formula, symmetry, system, theory, theoretical E_g (direct) [eV]
tetragonal lead(II) titanate, No. 99, -, PW91, 2.858
trigonal ScLuO3, No. 156, at 10 GPa, PBEsol, 4.369
orthorhombic Ti3GeO8, No. 65, under biaxial strain of +2.4% in the (010) plane, PBE, 1.361
Cd2PCl, -, "sheet, uniaxial strain ε_yy = +0.8%, y in-plane and ⊥ shortest lattice vector", MS2, 0.154